MgPd9Te2 [P4/mmm, No. 123]
functional: r²SCAN
absorption cross section per particle volume (C_abs/V) for a small sphere immersed in water, 400 to 700 nm: 15 μm²/μm³
absorption cross section per particle volume (C_abs/V) for a small sphere immersed in water, 700 to 1350 nm: 3.9 μm²/μm³

SrLa6Te8 [Fm-3m, No. 225]
functional: r2SCAN+rVV10
heat of formation: -1.87 eV atom⁻¹

TiZn15 [P-6m2, No. 187]
functional: r²SCAN
bandwidth of hyperbolic dispersion: 0.00 eV
average interband ε₂ between 800 and 2500 nm: 84

MgPtSn2 [Cmcm, No. 63]
functional: r²SCAN
L* (CIELAB colour): 82
CIE 1976 a* coordinate: 1
b*: -1
C*ab: 2